Calculations on CsLiZrS3 (Cmcm) with r2SCAN yield a hole effective mass along the a axis of 0.32 m_0, a c-axis hole effective mass of 0.74 m_0 and a hole effective mass along the b axis of 11 m_0.

With r2SCAN+U, we obtain for Ba₂NiPdO₅ (Cmc2₁) an oxygen 2p occupation number per atom of 5.1 and an oxygen 2p band centre (filled states only, Fermi level at zero) of -2.92 eV.

Calculations on CsTiSe₂ (C2/c) with HSE06 yield a theoretical minimum direct band gap of 2.04 eV.

With r2SCAN+rVV10, we obtain for Cs₂ZrBr₄Cl₂ (C2/m) a conduction-band effective mass along b of 1.1 m_0, an electron effective mass m_e* at 25° to [101] of 10 m_0 and an electron effective mass m_e* at 14° to [101̄] of 21 m_0.

Calculations on TaNiRuPt (Pmmm) with r2SCAN yield a G of 142 GPa, an E-modulus of 363 GPa, a Poisson's ratio of 0.28, a ρ of 15.8 g/cm^3, a bulk modulus B of 273 GPa and an elastic anisotropy (universal index) of 0.46.

With r2SCAN, we obtain for Zr₃ZnS (Cmcm) a mean Bader basin volume V_Bader of Zr of 17.8 Å^3, a mean Bader basin volume V_Bader of Zn of 24.1 Å^3 and a mean Bader basin volume V_Bader of S of 20.9 Å^3.

Calculations on NbWPt₆ (P6̄m2) with r2SCAN yield a nearest-neighbour spacing d(Pt–Pt) of 2.69 Å, a closest Nb–Pt contact distance of 2.77 Å and a closest W–Pt contact distance of 2.77 Å.

Calculations on SrCu2GaF8 (P-1) with HSE06 yield a theoretical spin-resolved band gap (one channel) of 4.95 eV.

With r2SCAN+U, we obtain for CsVO(PO₄) (P2₁2₁2₁) an electric field gradient V_zz at Cs of -3.54 ×10²¹ V/m², a cesium electric field gradient (EFG) asymmetry parameter of 0.73, a magnitude of e²qQ/h at the Cs site of 0.294 MHz, a highest pure quadrupole resonance frequency of cesium of 0.059 MHz, an electric field gradient V_zz at V of 8.05 ×10²¹ V/m² and a vanadium electric field gradient (EFG) asymmetry parameter of 0.06.

With r2SCAN, we obtain for CuTi₄N₃ (P6₃/mmc) a plasma energy of 3.45 eV, a √⟨v_F²⟩ of 3.55 ×10⁵ m/s, a ρ_0λ product of 15.5 ×10⁻¹⁶ Ω m², a minimum unscreened plasma frequency of 3.07 eV, a largest principal plasma frequency of 3.62 eV and a resistivity × MFP along the best axis of 14.0 ×10⁻¹⁶ Ω m².

Calculations on KSbO3-type KBiO₃ with HSE06 yield a theoretical band-gap energy of 2.08 eV. In the lab, KBiO3 (phase not stated) shows a band gap of 2.04 eV.

Calculations on SrMgN (Cmcm) with r2SCAN+rVV10 yield an electric field gradient V_zz at Sr of 10.3 ×10²¹ V/m², a strontium electric field gradient (EFG) asymmetry parameter of 0.55, a magnitude of e²qQ/h at the Sr site of 76.3 MHz, a highest pure quadrupole resonance frequency of strontium of 12.4 MHz, an electric field gradient V_zz at Mg of -1.82 ×10²¹ V/m² and a magnesium electric field gradient (EFG) asymmetry parameter of 0.81.